Computed values

PBE0 run on IGZO (space group P2/m, monoclinic), defect pair of a missing indium atom and a lithium-on-zinc substitution, an ordered alloy (remark: Li_Zn–v_In can rearrange into a lower defect) finished: binding energy of the complex ((Li_Zn-V_In)′′′ formed from Li_Zn′ + V_In′′, energy cost of separating the pair) = -0.17 eV
r²SCAN with HSE06 band edges run on hafnium titanate (space group P2/c, monoclinic), fluorine-on-oxygen substitution, site 4g at 0.24 0.08 0.59, in the growth that favours it most (remark: further charges may be stable) finished: defect formation enthalpy with the Fermi energy at midgap = -1.12 eV
DFT-HSE06 run on monoclinic zirconia (space group P2₁/c, monoclinic), defect pair of interstitial fluorine and a nitrogen-on-oxygen substitution (remark: N_O–F_i(+3) can rearrange into a lower defect; the host may rearrange around N_O–F_i(+3); N_O–F_i can rearrange into a lower defect) finished: metastable (3+/2+) level relative to the valence band maximum = 1.95 eV, metastable (3+/2+) level's depth below the conduction band minimum = 3.25 eV
DFT-HSE06 run on hafnium oxide (space group Pca2₁, orthorhombic), arsenic-on-oxygen substitution, site 4a at 0.13 0.43 0.36 (remark: further charges may be stable) finished: free-to-bound emission linewidth at 300 K (hole capture in charge state -1) = 0.61 eV